Computed values

crystal, case, method, remark, bond dissociation energy at 0 K [eV]
gas-phase dissociation BMe2(O2CH) → BMe(O2CH) + CH3, -, CCSD(T)//ωB97X-D3(BJ), not checked against measurements, 3.44
gas-phase dissociation Hmmp → mmp + H, "parent molecule: 1-methoxy-2-methyl-2-propanol, mmp: 1-methoxy-2-methyl-2-propoxyl radical", r2SCAN-D4//ωB97X-D3(BJ), not checked against measurements, 4.21
gas-phase dissociation MoCl3(NCMe)2 → MoCl2(NCMe)2 + Cl, NCMe: acetonitrile, ωB97M-V//ωB97X-D3(BJ), not checked against measurements, 3.41
dissociation of IrF4 into IrF3 and F in the gas phase, -, r2SCAN-D4//ωB97X-D3(BJ), not checked against measurements, 4.29
the gas-phase dissociation Mo(NtBu)2Br → Mo(NtBu)Br + NtBu, -, PBE0-D3(BJ)//ωB97X-D3(BJ), not checked against measurements, 4.29
gas-phase dissociation SiCl(OMe)3 → SiCl(OMe)2 + OCH3, -, ωB97M-V//ωB97X-D3(BJ), not checked against measurements, 5.26
gas-phase dissociation Cu(NH2)(acac) → Cu(acac) + NH2, acac: acetylacetonato, ωB97M-V//ωB97X-D3(BJ), not checked against measurements; the double hybrid and the other functionals disagree, 2.35
the gas-phase dissociation HfCp2H → HfCp2 + H, -, B2GP-PLYP-D3(BJ)//ωB97X-D3(BJ), not checked against measurements; a ground state's spin is unsure, 3.33
gas-phase dissociation Ni(EtCp)F → Ni(EtCp) + F, -, ωB97M-V//ωB97X-D3(BJ), not checked against measurements, 5.19
gas-phase dissociation ZnEtI → ZnEt + I, -, ωB97M-V//ωB97X-D3(BJ), not checked against measurements, 3.38
bond scission in a free C2H5I molecule to form CH2I and CH3, parent molecule: iodoethane, r2SCAN-D4//ωB97X-D3(BJ), not checked against measurements, 3.44
the gas-phase dissociation SiH3(CH2tBu) → SiH3 + CH2tBu, -, CCSD(T)//ωB97X-D3(BJ), not checked against measurements, 3.62
the gas-phase dissociation Y(OH)2 → Y(OH) + OH, -, B2GP-PLYP-D3(BJ)//ωB97X-D3(BJ), not checked against measurements, 4.95
In(OAc)(g) dissociating to In(g) and OAc(g), -, PBE0-D3(BJ)//ωB97X-D3(BJ), not checked against measurements, 4.17
gas-phase dissociation Co(allyl)(CO)2 → Co(CO)2 + allyl, -, r2SCAN-D4//ωB97X-D3(BJ), not checked against measurements, 2.79
gas-phase dissociation HfCpH2 → HfH2 + Cp, -, CCSD(T)//ωB97X-D3(BJ), not checked against measurements, 4.79
dissociation of InH2Cl into InHCl and H in the gas phase, -, PBE0-D3(BJ)//ωB97X-D3(BJ), not checked against measurements, 2.79
gas-phase dissociation InMe2(NH2) → InMe2 + NH2, -, CCSD(T)//ωB97X-D3(BJ), not checked against measurements, 3.31
gas-phase dissociation In(allyl)Me → InMe + allyl, -, B2GP-PLYP-D3(BJ)//ωB97X-D3(BJ), not checked against measurements, 0.52
the gas-phase dissociation SiH3(iPr) → SiH2(iPr) + H, -, r2SCAN-D4//ωB97X-D3(BJ), not checked against measurements, 3.73
gas-phase dissociation HfCl(OEt) → Hf(OEt) + Cl, -, CCSD(T)//ωB97X-D3(BJ), not checked against measurements; the spin-orbit correction may lower a closed shell slightly too much, 5.24
gas-phase dissociation Si(nPr)F2 → SiF2 + nPr, -, B2GP-PLYP-D3(BJ)//ωB97X-D3(BJ), not checked against measurements, 1.64
the gas-phase dissociation TaCl3Br → TaCl2Br + Cl, -, ωB97M-V//ωB97X-D3(BJ), not checked against measurements; a ground state's spin is unsure, 4.45
dissociation of SiH3(OH) into SiH2(OH) and H in the gas phase, -, B2GP-PLYP-D3(BJ)//ωB97X-D3(BJ), not checked against measurements, 3.85
gas-phase dissociation Sn(iPr)(NMe2) → Sn(iPr) + NMe2, -, ωB97M-V//ωB97X-D3(BJ), not checked against measurements, 2.69
the gas-phase dissociation OsO2F2 → OsO2F + F, -, ωB97M-V//ωB97X-D3(BJ), not checked against measurements, 3.36
gas-phase dissociation ZnEt2(NH3) → ZnEt(NH3) + C2H5, -, r2SCAN-D4//ωB97X-D3(BJ), not checked against measurements, 2.63
bond scission in a free Si(SH)2 molecule to form Si(SH) and SH, -, CCSD(T)//ωB97X-D3(BJ), not checked against measurements, 3.52
bond scission in a free Ge(SiH3)4 molecule to form Ge(SiH3)3 and SiH3, -, PBE0-D3(BJ)//ωB97X-D3(BJ), not checked against measurements, 2.93
gas-phase dissociation WF6(NMe3) → WF6 + NMe3, -, B2GP-PLYP-D3(BJ)//ωB97X-D3(BJ), not checked against measurements, 0.52
gas-phase dissociation GaMe2(GeH3) → GaMe(GeH3) + CH3, -, PBE0-D3(BJ)//ωB97X-D3(BJ), not checked against measurements, 3.04
gas-phase dissociation AgCp → Ag + Cp, -, PBE0-D3(BJ)//ωB97X-D3(BJ), not checked against measurements, 1.43